First-principles data

* SiCl3CH3 adsorbed on Co(0001): rev-vdW-DF2 zero-point energy change on adsorption 0 eV, net Bader charge on the adsorbate -0.04 e, work function change on adsorption (one adsorbate per 0.85 nm²) -0.60 eV, highest harmonic wavenumber of the adsorbate 3036 cm-1
* HCN adsorbed on Ir(100): rev-vdW-DF2 zero-point energy change on adsorption 0.06 eV, net Bader charge on the adsorbate -0.62 e, work function change on adsorption (one adsorbate per 1.19 nm²) -0.20 eV, highest harmonic wavenumber of the adsorbate 2978 cm-1
* CH₃NH₂ adsorbed on the ZrAl₃(110) surface, D0₂₃ structure, Al-terminated: rev-vdW-DF2 zero-point energy change on adsorption 0.08 eV, net Bader charge on the adsorbate -0.08 e, work function change on adsorption (one adsorbate per 1.47 nm²) -0.74 eV, highest harmonic wavenumber of the adsorbate 3377 cm-1
* AlH2Cp adsorbed on Al-terminated Ni2Al3(10-11): rev-vdW-DF2 (remark: an adsorbate's ring lies on the surface, and has nearly left its metal) zero-point energy change on adsorption -0.02 eV, net Bader charge on the adsorbate -2.92 e, work function change on adsorption (one adsorbate per 1.21 nm²) 0.11 eV, highest harmonic wavenumber of the adsorbate 2948 cm-1
* adsorbed CH₃CH(CH₃)NH₂ on Co/Si-terminated CoSi₂(110): rev-vdW-DF2 zero-point energy change on adsorption 0.07 eV, net Bader charge on the adsorbate 0.11 e, work function change on adsorption (one adsorbate per 1.21 nm²) -0.91 eV, highest harmonic wavenumber of the adsorbate 3378 cm-1
* adsorbate cyclo[CH(CH₂CH₃)CH₂CH₂CH₂CH₂] on a RuAl(110) slab with Al and Ru both in the terminating layer: rev-vdW-DF2 zero-point energy change on adsorption -0.09 eV, net Bader charge on the adsorbate -0.01 e, work function change on adsorption (one adsorbate per 1.01 nm²) -0.79 eV, highest harmonic wavenumber of the adsorbate 3025 cm-1
* Al(CH₃)₃* on Pt(111): rev-vdW-DF2 (remark: a bond is so stretched that an adsorbate may be little more than its pieces) zero-point energy change on adsorption 0.1 eV, net Bader charge on the adsorbate 1.28 e, work function change on adsorption (one adsorbate per 1.29 nm²) -0.84 eV, highest harmonic wavenumber of the adsorbate 3027 cm-1
* cyclo[C(CH2)CHCHCHCH] adsorbed on Rh(100): rev-vdW-DF2 zero-point energy change on adsorption 0 eV, net Bader charge on the adsorbate -0.18 e, work function change on adsorption (one adsorbate per 1.16 nm²) -0.80 eV, highest harmonic wavenumber of the adsorbate 3102 cm-1
* NiCl₂* on Ni(111): rev-vdW-DF2 zero-point energy change on adsorption 0.02 eV, net Bader charge on the adsorbate -0.54 e, work function change on adsorption (one adsorbate per 0.85 nm²) -0.09 eV, highest harmonic wavenumber of the adsorbate 341 cm-1
* CH₃N(CH₃)CH₂C(CH₃)O adsorbed on Al/Cu-terminated θ-CuAl₂ (101) slab: rev-vdW-DF2 zero-point energy change on adsorption 0.07 eV, net Bader charge on the adsorbate -1.38 e, work function change on adsorption (one adsorbate per 1.41 nm²) -0.93 eV, highest harmonic wavenumber of the adsorbate 3040 cm-1
* CH₃CH(CH₃)NCCH₂ adsorbed on Al/Cu-terminated η2-CuAl(001) (axes b < c < a): rev-vdW-DF2 zero-point energy change on adsorption 0.06 eV, net Bader charge on the adsorbate -1.59 e, work function change on adsorption (one adsorbate per 1.23 nm²) -0.30 eV, highest harmonic wavenumber of the adsorbate 3038 cm-1